Computed values

crystal, symmetry, theory, result
LaAgCd, #187, r2SCAN, nearest neighbours (Ag–Cd) 2.87 Å; nearest neighbours (La–Ag) 3.38 Å
BaAgAuZn, R3m, r2SCAN, interband ε2 (3 eV) 4.0; interband ε2 (5 eV) 4.2
AgCrTe4, #10, r²SCAN+rVV10, "electrons per atom (filled shells, Ag 4d) 9.7; band centre from the Fermi level (filled shells, Ag 4d) -5.24 eV; electrons per atom (filled shells, Cr 3d) 4.9; band centre from the Fermi level (filled shells, Cr 3d) -2.35 eV; electrons per atom (filled shells, Te 5s) 1.9; band centre from the Fermi level (filled shells, Te 5s) -11.45 eV"
Cu2NiF8, #14, HSE06, calculated least direct gap 2.22 eV